formula & symmetry & system & theory & remark & result \\
\hline
Mo4WTa3N4 & No. 99 & +1.5% (001) biaxial strain & DFT-r2SCAN & - & density of electronic states g(E) within roughly 0.4 eV on either side of the Fermi level 0.310 states/eV per atom \\
PtAl2 & No. 140 & - & optB86b-vdW & - & density of electronic states g(E) within roughly 0.4 eV on either side of the Fermi level 0.402 states/eV per atom \\
CuMnP & No. 62 & - & DFT (LDA) & doubtful & density of electronic states g(E) within roughly 0.4 eV on either side of the Fermi level 0.560 states/eV per atom \\
CdO & No. 154 & lattice parameters set to HgO values & r2SCAN+rVV10 & doubtful & density of electronic states g(E) within roughly 0.4 eV on either side of the Fermi level 0.028 states/eV per atom \\
V3Nb3S8 & No. 6 & +1.2% (100) biaxial strain & DFT-PBEsol & - & density of electronic states g(E) within roughly 0.4 eV on either side of the Fermi level 0.501 states/eV per atom; strain energy Es 2.756 meV/atom; mean in-plane stress σ∥ (positive = tensile) 2.195 GPa \\
Ru6LuYC4 & No. 191 & +1.5% (0001) biaxial strain & DFT-r2SCAN & - & density of electronic states g(E) within roughly 0.4 eV on either side of the Fermi level 0.408 states/eV per atom; strain energy Es 8.956 meV/atom; mean in-plane stress σ∥ (positive = tensile) 7.620 GPa \\
InGa5N4As2 & No. 156 & - & DFT-r2SCAN & - & density of electronic states g(E) within roughly 0.4 eV on either side of the Fermi level 0.118 states/eV per atom \\
ordered NiGe0.125Si0.875 & No. 8 & - & DFT-r2SCAN & - & density of electronic states g(E) within roughly 0.4 eV on either side of the Fermi level 0.262 states/eV per atom \\
La2YTi3O9 & P-3m1 & - & SCAN & - & density of electronic states g(E) within roughly 0.4 eV on either side of the Fermi level 0.411 states/eV per atom \\
Co10TiCa & No. 191 & - & DFT-r2SCAN & doubtful & density of electronic states g(E) within roughly 0.4 eV on either side of the Fermi level 0.989 states/eV per atom; spin polarization near the Fermi level -70.32 %; largest local magnetic moment (spin contribution) 1.842 μB \\
TiZrHfN3 & No. 12 & -0.5% (001) biaxial strain & DFT-PBE & - & density of electronic states g(E) within roughly 0.4 eV on either side of the Fermi level 0.316 states/eV per atom \\
Ta5Ti3C4 & No. 156 & uniaxial strain ε = -0.5% along [0001] & DFT-PBE & doubtful: the average over energy may be far from the value at the Fermi level itself, and can even change the other way & density of electronic states g(E) within roughly 0.4 eV on either side of the Fermi level 0.616 states/eV per atom \\
CdSn5O6 & P4mm & on the lattice of MgSn5O6 & AM05 & - & density of electronic states g(E) within roughly 0.4 eV on either side of the Fermi level 0.152 states/eV per atom \\
KC8 & No. 70 & - & DFT-PBE & doubtful & density of electronic states g(E) within roughly 0.4 eV on either side of the Fermi level 0.191 states/eV per atom \\
Ru3Mn & No. 123 & - & DFT-r2SCAN & doubtful & density of electronic states g(E) within roughly 0.4 eV on either side of the Fermi level 0.887 states/eV per atom; largest local magnetic moment (spin contribution) 3.297 μB \\
TiWSn4 & Fdd2 & - & DFT-PBE & - & density of electronic states g(E) within roughly 0.4 eV on either side of the Fermi level 0.573 states/eV per atom \\
Cd3Sn2MgO6 & P4mm & - & vdW-DF-cx & doubtful: the average over energy may be far from the value at the Fermi level itself, and can even change the other way & density of electronic states g(E) within roughly 0.4 eV on either side of the Fermi level 0.078 states/eV per atom \\
ordered CuS0.5Se0.5 & No. 156 & uniaxial strain ε = -0.75% along [0001] & DFT-PBE & - & density of electronic states g(E) within roughly 0.4 eV on either side of the Fermi level 0.355 states/eV per atom; strain energy Es 0.485 meV/atom; uniaxial stress σ (positive in tension) -0.940 GPa \\
In3Au2Pd & No. 65 & -2% (100) biaxial strain & DFT-r2SCAN & doubtful & density of electronic states g(E) within roughly 0.4 eV on either side of the Fermi level 0.350 states/eV per atom; strain energy Es 6.089 meV/atom \\
WS3 & No. 191 & 1 GPa & DFT-PBE & - & density of electronic states g(E) within roughly 0.4 eV on either side of the Fermi level 0.537 states/eV per atom \\
W2NbTaS8 & No. 25 & - & r2SCAN+rVV10 & - & density of electronic states g(E) within roughly 0.4 eV on either side of the Fermi level 0.388 states/eV per atom \\
Mn2ZnTe4 & No. 227 & - & DFT-PBE & - & density of electronic states g(E) within roughly 0.4 eV on either side of the Fermi level 0.474 states/eV per atom; spin polarization near the Fermi level 45.58 %; largest local magnetic moment (spin contribution) 3.784 μB \\
VTiHf2O8 & No. 35 & - & DFT-PBE & doubtful: the average over energy may be far from the value at the Fermi level itself, and can even change the other way & density of electronic states g(E) within roughly 0.4 eV on either side of the Fermi level 0.273 states/eV per atom; spin polarization near the Fermi level 98.63 % \\
MoNbSi4 & No. 67 & - & LDA (VWN) & - & density of electronic states g(E) within roughly 0.4 eV on either side of the Fermi level 0.283 states/eV per atom \\